Computed values

| crystal | case | functional | remark | ⁷¹Ga quadrupole coupling constant (C_Q) [MHz] | quadrupole asymmetry parameter η |
|---|---|---|---|---|---|
| amorphous InGaZnO$_{4}$ quenched at 270 K/ps | Ga atom (neighbours O at 1.82, 1.86 and 1.91 Å; H at 1.57 Å; nearest metal Ga at 3.12 Å; 1.57 Å from the defect) at an O vacancy holding one H (charge +1; as H on metal; the missing O was bonded to 1 In, 1 Ga and 2 Zn; nearest metals Ga at 1.9 Å, Zn at 2.4 Å, Zn at 2.5 Å, In at 2.8 Å and Ga at 3.3 Å) | LAK on r2SCAN geometries | such values missed their lab check; a learned potential made the glass | 22.6 | 0.79 |